At the r2SCAN level, (111) cleavage with Pd replacing Cu atoms at the fracture plane in Cu in Fm-3m, no. 225 (4.52 Pd atoms/nm² (1 per 4 primitive surface cells), charge-neutral supercell, cleaved between atomic layers 2.06 Å apart) shows a rigid separation energy (rigidly separated, far apart) of 3.056 J/m².
According to r2SCAN, cleavage through a sheet of interstitial H in the (111) plane of Si in Fd-3m (15.61 H per nm² or 2 per primitive cell of the plane, neutral cell, cut between atomic planes 2.36 Å apart) (remark: the guests by themselves already part the crystal) has a rigid separation energy (at a rigid opening of 0.25 Å) of 0.000 J/m², a rigid separation energy (at a rigid opening of 0.45 Å) of 0.000 J/m², a rigid separation energy (at a rigid opening of 0.6 Å) of 0.001 J/m², a rigid separation energy (at a rigid opening of 0.65 Å) of 0.001 J/m², a rigid separation energy (at a rigid opening of 0.9 Å) of 0.002 J/m² and a rigid separation energy (at a rigid opening of 1.4 Å) of 0.003 J/m².
At the r2SCAN level, (111) cleavage with Sb replacing Al atoms at the fracture plane in Al in Fm-3m, no. 225 (3.63 Sb atoms/nm² (1 per 4 primitive surface cells), charge-neutral supercell, cleaved between atomic layers 2.30 Å apart) shows a rigid separation energy (at a rigid opening of 0.25 Å) of 0.097 J/m², a rigid separation energy (at a rigid opening of 0.45 Å) of 0.270 J/m², a rigid separation energy (at a rigid opening of 0.65 Å) of 0.451 J/m², a rigid separation energy (at a rigid opening of 0.9 Å) of 0.648 J/m², a rigid separation energy (at a rigid opening of 1.4 Å) of 0.938 J/m² and a rigid separation energy (at a rigid opening of 2.2 Å) of 1.192 J/m².
According to r2SCAN, (10-10) cleavage through a layer of interstitial H in AlN in P63mc, no. 186 (wurtzite-type, 2 H per planar primitive cell (12.95 at./nm²), electrically neutral cell, fracture through the 1.79 Å gap between atomic planes, Al and N in the outermost layer of each face) (remark: the guests' form in the crystal is probably only metastable) has a rigid separation energy (rigidly separated, far apart) of 4.558 J/m².